- Bi2In2Au3 [C2/m], (1 1 0) face, 12.2 Å thick layer: optB88-vdW (remark: doubtful: the cells may differ in a second way, such as a distortion that only some of them made, so their differences needn't come from the stated change) work function φ 4.12 eV